Calculated properties

rhombohedral zirconium niobium nitride (Zr4NbN5) (R-3m), neutral C interstitial, 30-atom cell, from the pure elements by SevenNet-l3i5 (machine-learned potential) -> formation energy 3.0 eV